Crystal & Symmetry & Case & Method & Remark & Result & observed \\
\hline
rhombohedral cadmium carbodiimide (CdCN2) & R-3m, No. 166 & strained +3.6% in shear between [11-20] and [1-100] & PET-OMAD-S (machine-learned potential) & without LO-TO splitting & highest phonon wavenumber at q = 0 (without LO–TO splitting) 2032 cm⁻¹ & - \\
monoclinic ZnHgCd2Te4 & Pm, No. 6 & - & DFT (LDA) & - & polycrystalline shear modulus in the Voigt-Reuss-Hill approximation 16.99 GPa; aggregate Young's modulus Y (VRH) 45.53 GPa; maximum zone-centre vibrational frequency of the computational cell 173.1 cm⁻¹; ΔH_mix relative to Cd3ZnTe4 (Amm2) and Hg3ZnTe4 (Amm2) 0.682 meV atom⁻¹; Poisson's ratio (Voigt–Reuss–Hill average) 0.340; longitudinal wave velocity of the polycrystalline aggregate 3.285 km s⁻¹ & - \\
rhombohedral SnGeBi2Te5 & R3m, No. 160 & under uniaxial strain of +2.4% in the [1-100] direction & rVV10 & - & mean atomic volume 35 A^3/atom & - \\
Ba2Sb2S5 & P21/c & - & DFT (PBEsol) & - & direction-averaged hole mass m_h (harmonic mean) 0.755 m_0; polycrystalline shear modulus in the Voigt-Reuss-Hill approximation 16.39 GPa; aggregate Young's modulus Y (VRH) 41.20 GPa; Poisson's ratio (Voigt–Reuss–Hill average) 0.257; longitudinal wave velocity of the polycrystalline aggregate 3.309 km s⁻¹ & - \\
monoclinic SnAg4Ni & C2/m, No. 12 & - & MACE-MPA-0 (machine-learned potential) & doubtful: it relaxed to a cell whose proportions differ from the given one's by over 8% & mean atomic volume 18 A^3/atom & - \\
orthorhombic MoSbAs & Cmc21, No. 36 & - & r2SCAN+rVV10 & - & theoretical band gap 0.0 eV & - \\
SnGeAs2 & I-42d & - & DFT (LDA) & - & enthalpy of formation 0.2 eV/atom & - \\
Pt2Te2ClF3 & P1 & - & rVV10 & - & mean atomic volume 21 A^3/atom & - \\
cubic ZnCuNiMg & F-43m, No. 216 & P = 7.5 GPa & hybrid DFT (HSE06) & - & theoretical band gap 0.0 eV & - \\
tetragonal GaNi2Mo & P4/mmm, No. 123 & - & hybrid DFT (HSE06) & - & mean atomic volume 12 A^3/atom & - \\
trigonal GaSiSb & P-3m1, No. 164 & - & DFT (PBEsol) & - & theoretical band gap 0.0 eV & - \\
L12 Ir3Ta & - & P = 2 GPa & DFT (PBEsol) & - & min. optical phonon freq. at Γ (imag. as negative) 133.6 cm⁻¹ & - \\
trigonal Be4Cd2S3Se3 & P3m1, No. 156 & - & hybrid DFT (HSE06) & - & theoretical band gap 3.1 eV & - \\
hexagonal GaRhSc & P-6m2, No. 187 & - & DFT (PBEsol) & - & direction-averaged ρλ 10.76 10⁻¹⁶ Ω m²; basal-plane ρλ 8.609 10⁻¹⁶ Ω m²; ρ_0 × λ (∥ c) 21.48 10⁻¹⁶ Ω m²; Poisson's ratio (Voigt–Reuss–Hill average) 0.379; longitudinal wave velocity of the polycrystalline aggregate 4.932 km s⁻¹; polycrystalline transverse sound velocity 2.175 km s⁻¹ & - \\
rhombohedral CsIS3 & R3m, No. 160 & - & DFT (r2SCAN) & doubtful & average ε_∞ 5.494; isotropically averaged refractive index n(λ → ∞) 2.344 & - \\
tetragonal Bi5In2Ga3 & I-4m2, No. 119 & - & PET-OMAD-S (machine-learned potential) & - & polycrystalline shear modulus in the Voigt-Reuss-Hill approximation 15.29 GPa; aggregate Young's modulus Y (VRH) 40.38 GPa; stiffness matrix element C11 60.69 GPa; stiffness matrix element C12 20.06 GPa; stiffness matrix element C13 31.28 GPa; stiffness matrix element C33 50.49 GPa & - \\
orthorhombic Cd6STe5 & C222, No. 21 & - & PET-OMAD-S (machine-learned potential) & without LO-TO splitting & highest phonon wavenumber at q = 0 (without LO–TO splitting) 244 cm⁻¹ & - \\
trigonal W2HfC3 & P-3m1, No. 164 & - & SevenNet-l3i5 (machine-learned potential) & without LO-TO splitting & highest phonon wavenumber at q = 0 (without LO–TO splitting) 611 cm⁻¹ & - \\
monoclinic Ni5V & C2/m, No. 12 & under uniaxial strain of +1.5% in the [001] direction & MEAM (force field) & without LO-TO splitting & highest phonon wavenumber at q = 0 (without LO–TO splitting) 436 cm⁻¹ & - \\
tetragonal Fe2GdSi2 & I4/mmm, No. 139 & using the LaFe2Si2 cell parameters & LDA (VWN) & - & average DOS within approximately ±0.2 eV of the Fermi level 0.943 states/eV per atom; degree of spin polarisation around E_F 1.08 %; largest local magnetic moment (spin contribution) 6.941 μ_B & - \\
pyrite-type magnesium dioxide & - & -4.5% (001) biaxial strain & hybrid DFT (HSE06) & - & mean atomic volume 9 A^3/atom & - \\
trigonal CdLiCsS2 & P3m1, No. 156 & - & TPSSh & - & theoretical minimum direct band gap 2.472 eV & - \\
cubic Nb3Ti & Fm-3m, No. 225 & - & PET-OMAD-S (machine-learned potential) & - & longitudinal wave velocity of the polycrystalline aggregate 4.450 km s⁻¹; polycrystalline transverse sound velocity 1.494 km s⁻¹; elastic-constant Debye temperature T_D 196.0 K & Ti0.25Nb0.75 (alloy, Im-3m): Debye temperature 265 K (calorimetric, low-temperature specific heat) \\
rhombohedral ZnBe3S2Se2 & R3m, No. 160 & - & DFT (r2SCAN) & - & theoretical band gap 2.3 eV & - \\